Simulation summary

| Crystal | Case | Method | Remark | Result |
|---|---|---|---|---|
| H₂O(ads) on clean Al(111) | adsorbed without dissociation, 0.91/nm² | RPBE | - | closest bonding distance of adsorbate O to surface Al 2.26 Å |
| acac adsorbed on Al/Rh-terminated RhAl(110) | acac: acetylacetonate | rev-vdW-DF2 | - | shortest interfacial O–Al bond, adsorbate O to surface Al 1.87 Å; shortest interfacial C–Rh bond, adsorbate C to surface Rh 2.20 Å; shortest interfacial O–Rh bond, adsorbate O to surface Rh 2.26 Å; d_max(C-C) within the adsorbate 1.51 Å; longest C-O bond length in the adsorbate 1.36 Å |
| AlH2(acac) adsorbed on Al-terminated θ-CuAl2(001) | acac: acetylacetonate | rev-vdW-DF2 | the surface itself rearranges | shortest interfacial O–Al bond, adsorbate O to surface Al 1.87 Å; shortest interfacial C–Al bond, adsorbate C to surface Al 2.11 Å; shortest interfacial H–Al bond, adsorbate H to surface Al 1.82 Å; d_max(C-C) within the adsorbate 1.52 Å; longest Al-O bond length in the adsorbate 1.84 Å; longest C-O bond length in the adsorbate 1.53 Å |
| CH₃OH on the Al-terminated (100) surface of RuAl | - | rev-vdW-DF2 | - | shortest interfacial O–Al bond, adsorbate O to surface Al 2.03 Å; C-H bond length of the adsorbed species 1.10 Å; C-O bond length of the adsorbed species 1.45 Å; O-H bond length of the adsorbed species 0.99 Å |
| OH adsorbed on a bare NiAl(110) slab | adsorbed without dissociation, 1.08/nm² | rev-vdW-DF2 | - | closest bonding distance of adsorbate O to surface Al 1.94 Å |
| O adatom on clean amorphous Al₂O₃ | coverage of 0.90 nm⁻² | r2SCAN+rVV10 | one small patch, and a learned potential made the glass | closest bonding distance of adsorbate O to surface Al 1.74 Å; shortest interfacial O–O bond (adsorbate–surface) 1.55 Å |